Calculated properties

transition-state theory on r2SCAN+rVV10 predicts that the reaction [C5H7O2]* + RuCpEt(CO)2 → [C5H7O2]Ru(C5H5)Et(CO)* + CO (RuCpEt(CO)2 = dicarbonyl(cyclopentadienyl)(ethyl)ruthenium) at a full inhibitor layer of acetylacetone (enol) (bound by Hacac + NH2* → C5H7O2* + NH3; 3.4 per nm²), less one molecule per cell, on amorphous Si3N4 with 4.3 NH2 and 4.3 NH per nm² (1.16 nm² cell, gas at 10 Pa) (remark: not checked against measurements; an unconfirmed saddle; its edge-sharing tetrahedra may be unusually reactive; one patch of a glass that a learned potential made; the slab has a lower form; with estimated vibrations) has a log₁₀ of the Arrhenius prefactor for the surface reaction starting from the adsorbed state, in s⁻¹, at 250 °C of 11.4 and a log10(k/s⁻¹) from the adsorbed state at 250 °C of -11.4.
BEEF-vdW on rescaled rev-vdW-DF2 geometries gives Ti in place of one N atom 4.8 Å below the N-terminated ε-TaN(10-11) surface (relaxed Ti position: off-site) (remark: the same calculation in rev-vdW-DF2 missed its lab check on pure metals; metastable, as a structure with a displaced host atom lies over 1 eV lower) a substitution energy (Ti taken from solid Ti, N returned to gaseous NH3 minus 3/2 H2) of 8.19 eV.
r2SCAN-D4//ωB97X-D3(BJ) gives the electron-induced heterolytic cleavage FeF2(CO)3 → FeF(CO)3⁺ + F⁻ in the gas phase (remark: not checked against measurements) a thermodynamic threshold energy at 0 K of 8.31 eV.
DFT-r2SCAN gives a Ga atom (bonded to 4 O; 3.28 Å from the defect) at an O vacancy holding one H (charge -1; as H on metal; the missing O was bonded to 1 Ga and 2 Zn; nearest metals Ga at 1.5 Å, Zn at 1.7 Å, Zn at 1.8 Å, Zn at 2.7 Å and Ga at 3.3 Å) in amorphous multicomponent oxide with In, Ga and Zn cations in a mole ratio of 1:3:6 (remark: such values missed their lab check; a learned potential made the glass; metals trap two of the electrons, and in HSE06 such forms are almost never as stable as charge +1) a ⁷¹Ga C_Q of 26.2 MHz and an EFG tensor asymmetry of 0.30.
RPBE-D3//r2SCAN+rVV10 predicts that SiH3(NMe2) adsorbed on bare Cu2O(111) (molecular adsorption, coverage 0.81 nm⁻²) (remark: not checked against measurements; at best metastable, as a reacted form is lower in r2SCAN+rVV10) has an adsorption energy (negative if bound) of -1.79 eV.
rev-vdW-DF2 gives the loss of one H atom from adsorbed HCOOH to the Mo(110) surface, leaving HCOO* and H*, at an oxygen precoverage of 6.2 atoms per nm² (surface cell area 1.12 nm²) (remark: the barrier may be too high, as the path starts above the reactants' lowest state) a dTS(O-H), breaking bond of 1.26 Å, an abs(ν_imag) at the TS, rigid slab of 1104 cm-1, a net charge on the adsorbate at the saddle point (Bader partitioning) of -0.39 e and a zero-point energy correction to the forward activation energy of -0.17 eV.
optB86b-vdW on r2SCAN geometries predicts that Co_Ti in Ti2AlN in P63/mmc, #194 has a Co magnetic moment of 0.77 Bohr magnetons.
optB88-vdW//rev-vdW-DF2 predicts that CH3NCH adspecies on the Si termination of CoSi2(111) (remark: the same calculation in rev-vdW-DF2 missed its lab check) has a ΔE_form with CH4, NH3 and H2 gases as the energy reference of 1.88 eV.
PBEsol on HSE06 geometries predicts that Cr on Si's site in alpha-quartz SiO2 in P3221 (charge +1, spin 1/2, about C2 symmetry, nucleus: Si with 4 O at 1.59 to 1.69 Å, 3.15 Å from the atom with the most spin, mean of 2 alike) (remark: the isotropic part lacks core polarization) has an isotropic HFCC of ²⁹Si of -15.3 MHz and an anisotropic ²⁹Si hyperfine constant b (A∥ = a + 2b) of -1.31 MHz.
r2SCAN+rVV10 predicts that polar orthorhombic (Pca21) Hf0.5Zr0.5O2 with Ge on 6.25% of the cation sites ((111) thin film, in-plane biaxial strain +1%, one Hf15Zr15Ge2O64 quasirandom supercell, homogeneous ferroelectric switching along the Pbcm path in which O²⁻ penetrates the cation planes) (remark: this method missed its lab check; real films switch at far lower fields) has an intrinsic coercive field from the maximum slope of the switching path, forward of 17.2 MV/cm and an Ec (intrinsic, max. path slope, backward) of 20.0 MV/cm.
RPBE on r2SCAN geometries gives Rh on Ti's site in amorphous Ti38B25N37 (mean over sites) (remark: not checked against measurements; a learned potential made the glass; sites were chosen for an easy hop of the host's atom) an energy barrier for hopping into an adjacent Ti vacancy of 1.38 eV.
DFT-HSE06 gives the V_O–V_Y complex in cubic Y2O3 (most stable configuration of each charge state) (remark: its two charges lie on unlike sites or axes; not checked against measurements) a (2−/−) level relative to the valence band maximum of 4.37 eV, a d(ET − EV)/dp, -1/-2 level of 17 meV/GPa and a shift per unit pressure of the (-1/-2) trap depth measured from the conduction band edge, EC − ET of 12 meV/GPa.
DFT (LDA) gives P21/c HfO2 with 3.12% of the cations replaced by Ca, charge-balanced by O vacancies at 1.56% site concentration (coherent with the (111) plane of the polar phase at -2% biaxial strain, in its own most stable orientation, one SQS supercell (Hf31CaO63)) (remark: not checked against measurements; the monoclinic phase is strongly distorted) a minimum pseudocubic lattice parameter of 4.983 Å, a middle pseudocubic lattice parameter of 5.097 Å and a largest of the three pseudocubic cell lengths of 5.286 Å.
rev-vdW-DF2 gives a layer of atomic H on the Rh(111) surface (10.6 × 10¹⁴ H atoms/cm²) (remark: this method missed its lab check on pure metals) a mean adsorption energy per H atom (H taken from gaseous ½ H2, negative if exothermic) of -0.50 eV.
transition-state theory on optB88-vdW//r2SCAN+rVV10 predicts that the reaction N-H* + Ru(EtCp)2 → N-Ru(EtCp)* + EtCpH (Ru(EtCp)2 = bis(ethylcyclopentadienyl)ruthenium) on a-Si2N2O (NH2: 1.7 nm⁻², OH: 3.4 nm⁻², NH: 3.4 nm⁻²) (1.18 nm² supercell, gas pressure 10 Pa) (remark: r2SCAN+rVV10 missed its lab check on sticking probabilities; an upper limit; its edge-sharing tetrahedra may be unusually reactive; one patch of a glass that a learned potential made; the slab has a lower form; with estimated vibrations) has a log10(net TOF / s⁻¹) at 150 °C, without competing reactions of -16.9, a log10(net TOF / s⁻¹) at 250 °C, without competing reactions of -12.8, a log10(net TOF / s⁻¹) at 350 °C, without competing reactions of -10.0 and a log10(net TOF / s⁻¹) at 450 °C, without competing reactions of -8.3.
DFT-HSE06 gives V_O in monoclinic ZrO2 in P21/c, #14 (charge +1, spin 1/2, on the O site with 3 Zr at a mean 2.09 Å, about C1 symmetry, nucleus: O with 3 Zr at 2.06 to 2.12 Å, 3.63 Å from the atom with the most spin) a ¹⁷O principal hyperfine coupling constant (smallest in magnitude) of -5.27 MHz, a principal component of A(¹⁷O) with the second-largest magnitude of -5.39 MHz, a ¹⁷O principal hyperfine coupling constant (largest in magnitude) of -13.6 MHz and a core-polarization contribution to the ¹⁷O isotropic hyperfine coupling constant of 1.97 MHz.
r2SCAN+rVV10 predicts that wurtzite GaN with Sc on 37.5% of the cation sites (stress-free, one quasi-random Ga30Sc18N48 cell, single domain) has a clamped-ion term e33^(0) of -0.88 C m⁻², an ionic contribution to the piezoelectric coefficient e33 of 2.72 C m⁻² and a clamped-ion elastic modulus C33 of 347 GPa.
ωB97X-D3(BJ) predicts that the gas-phase reaction TiCl4 + HCOOH → Ti(HCOO)Cl3 + HCl has a distance between the newly bonded Ti and O atoms in the first product of 2.00 Å, a Mayer bond order of the first product's new titanium–oxygen bond of 1.17, a q_Hirshfeld(Ti) in product 1 of 0.47 e, a new H–Cl bond length in the second product of 1.28 Å and a MBO(H–Cl) for the new bond in the second product of 0.99.
HSE06-D3//r2SCAN+rVV10 gives Si(100)-(2×1) with one F on each dimer atom and adsorbed AlCl3 (molecular adsorption, coverage 0.85 nm⁻²) (remark: not checked against measurements; counts from the monomer, though the vapour can be largely dimers; at best metastable, as a reacted form is lower in r2SCAN+rVV10) an adsorption energy (negative if bound) of -1.07 eV.
HSE06 on r2SCAN geometries predicts that an In atom (bonded to 6 O; 3.95 Å from the defect) at an O vacancy (charge 0; the missing O was bonded to 2 Ga and 1 Zn; nearest metals Zn at 1.5 Å, Ga at 1.6 Å, Ga at 2.3 Å, Ga at 2.5 Å and Ga at 3.4 Å) in amorphous multicomponent oxide with In, Ga and Zn cations in a mole ratio of 2:1:1 (remark: such values missed their lab check, which had only other elements; a learned potential made the glass) has a ¹¹⁵In quadrupolar coupling constant C_Q of 316 MHz.
transition-state theory on HSE06-D3(BJ)//r2SCAN+rVV10 gives bis(ethylcyclopentadienyl)ruthenium adsorbed on a full inhibitor layer of aniline (bound by aniline + OH* → C6H6N* + H2O; 3.6 per nm²) on (0001) surface of wurtzite CoO bearing 5.7 bridging OH groups per square nanometre, representing cobalt native oxide (1.40 nm² supercell) (remark: not checked against measurements; with estimated vibrations) an Arrhenius Ea for molecular desorption at 250 °C of 0.75 eV, a lg(k_des/s⁻¹), molecular desorption, T = 150 °C of 9.3, a lg(k_des/s⁻¹), molecular desorption, T = 250 °C of 11.1 and a lg(k_des/s⁻¹), molecular desorption, T = 350 °C of 12.2.
rev-vdW-DF2 gives CpH adsorbed on Al-terminated RuAl(100) a ZPE change on adsorption of 0 eV, a q_Bader(ads) of -1.54 e, an adsorption-induced work function change at a coverage of one adsorbate per 1.07 nm² of 0.09 eV and a harmonic ν_max of the adsorbate of 3091 cm-1.
transition-state theory on rev-vdW-DF2//r2SCAN+rVV10 predicts that the reaction PCl3 → PCl2* + Cl* on a-HfO2 (6.7 OH/nm²) (1.19 nm² supercell, gas pressure 10 Pa) (remark: this method missed its lab check on sticking probabilities; an unconfirmed saddle; one patch of a glass that a learned potential made; other bonds change too; the product can fall back, so it assumes a further step that takes 1 s; with estimated vibrations) has a log10(net TOF / s⁻¹) at 150 °C, without competing reactions of 1.9, a log10(net TOF / s⁻¹) at 250 °C, without competing reactions of 1.3, a log10(net TOF / s⁻¹) at 350 °C, without competing reactions of 0.3 and a log10(net TOF / s⁻¹) at 450 °C, without competing reactions of -1.4.
RPBE on r2SCAN+rVV10 geometries gives one Sb atom on free-standing monolayer h-BN with a single B vacancy (remark: not checked against measurements; the top is a crossing of two electronic states; leaving the opening costs more) a penetration barrier through the sheet from the landing site of 6.15 eV.